According to transition-state theory on rev-vdW-DF2//r2SCAN+rVV10, (diisopropylamino)silane adsorbed on a-SiO2 (4.1 OH/nm²) (1.45 nm² cell) (remark: not checked against measurements; one patch of a glass that a learned potential made; the reference surface relaxed to a lower form; the slab has a lower form) has a Arrhenius activation energy of molecular desorption (250 °C) of 0.98 eV, a log10 of the rate constant of molecular desorption in s⁻¹ (150 °C) of 7.8, a log10 of the rate constant of molecular desorption in s⁻¹ (250 °C) of 10.0, a log10 of the rate constant of molecular desorption in s⁻¹ (350 °C) of 11.5 and a log10 of the rate constant of molecular desorption in s⁻¹ (450 °C) of 12.6.